First-principles data

compound & case & method & remark & normalized first moment of the O K-edge XAS over 528–548 eV (1 eV broadening, energy axis aligned to the experimental ZnO peak, highest of 38 sites) [eV] & O K-edge centroid scatter (1σ, 38 sites) [eV] & normalized first moment of the O K-edge XAS (528 to 548 eV, 1 eV broadening, aligned to the measured ZnO peak), averaged across the 10 sites with bonds to 2 In and 1 Ga [eV] & normalized first moment of the O K-edge XAS (528 to 548 eV, 1 eV broadening, aligned to the measured ZnO peak), averaged across the 3 sites with bonds to 2 In and 2 Ga [eV] & O K-edge XAS centroid (528–548 eV, 1 eV broadening, calibrated to the measured ZnO peak, averaged over the 3 O sites bonded to 3 In) [eV] & normalized first moment of the O K-edge XAS (528 to 548 eV, 1 eV broadening, aligned to the measured ZnO peak), averaged across the 9 sites with bonds to 3 In and 1 Ga [eV] \\
\hline
amorphous InGaO_x (In/Ga = 1/1) & O atom (of those within 4 Å) whose 1s level changes most at an O vacancy (charge +2) & r2SCAN with half a core hole & such values missed their lab check; a learned potential made the glass; some sites aren't minima in HSE06; some sites include a lasting rearrangement of the glass & 539.51 & 0.35 & 538.59 & 538.82 & 538.50 & 538.48 \\